DFT results

Compound & Case & Theory & Remark & ω$_{min}$ of the three Cl vibrational modes in the frozen-host approximation [cm^-1] & Second-highest of the three vibrational frequencies of Cl in the frozen host [cm^-1] & Highest of the three local vibrational mode (LVM) frequencies of Cl in the frozen host [cm^-1] \\
\hline
an extra Cl atom in amorphous Ir45Ta55 & in one cell, at the highest saddle of the easiest endless path, with nearby atoms Ta 2.35, Ir 2.38, Ta 2.38, Ta 2.39, Ir 2.50, Ta 2.91 Å away & DFT (r2SCAN) & a learned potential made the glass; no mode is imaginary here, as the unstable one also moves the host & 126 & 312 & 392 \\